DFT results

3C-GaP, Mo_Ga center by HSE06 → shortest Mo–P bond length, q = +1 2.36 Å, off-center displacement of Mo (charge state +1) 0.09 Å, shortest Mo–P bond length, q = 0 2.34 Å, off-center displacement of Mo (charge state 0) 0.06 Å, shortest Mo–P bond length, q = -1 2.31 Å, off-center displacement of Mo (charge state -1) 0.01 Å